DFT results

Compound  System  Method  Remark  net unpaired spin on all boron atoms combined [electrons]  net unpaired spin on all carbon atoms combined [electrons]  net unpaired spin on all magnesium atoms combined [electrons]  net unpaired spin on all nitrogen atoms combined [electrons]
c-boron nitride  Mg_B-C_N complex, charge +1, spin 1/2, about C1 symmetry  HSE  probably depends on the cell's size  -0.01  0.02  0.02  0.98